Simulation summary

DFT (r2SCAN) run on P at the Σ3 (111)[1-10] STGB in bcc W, interstitial site, solute coverage 5.75 atoms/nm² (remark: the solute changed the boundary's structure) finished: shortest P-W distance = 2.33 Å, Bader charge of the P solute = -1.05 e, expansion normal to the boundary, relative to the clean one = 0.44 Å